Within BEEF-vdW, orthorhombic Ir1 Ni5 (Cmmm) (-2.25% biaxial strain in the (010) plane) is found to have a net moment of 0.62 μB per atom.
Ag2RhCu (P4mm) was studied in PBEsol, where its net moment equals 0.08 μB per atom.
Within PBEsol+U, monoclinic nickel tungsten oxide (P2/c) (-2% biaxial strain in the (001) plane) (remark: not the ground state) is found to have a net moment of 0.33 μB per atom.
Rb2MnI4 (I4/mmm) (-2.25% biaxial strain in the (001) plane, other dimensions held) was studied in LDA, where its net moment equals 0.00 μB per atom.